{"formula": "HNiPr2 adsorbed on bare Cu(111)", "case": "coverage 1.14 per nm², intact", "xc": "r²SCAN+rVV10", "shortest bond from adsorbate N to surface Cu [Å]": 2.19, "largest adsorption-induced change in C-N bond length [Å]": 0.035, "maximum change in C–C bond length upon adsorption [Å]": -0.016, "largest adsorption-induced change in C-H bond length [Å]": 0.010}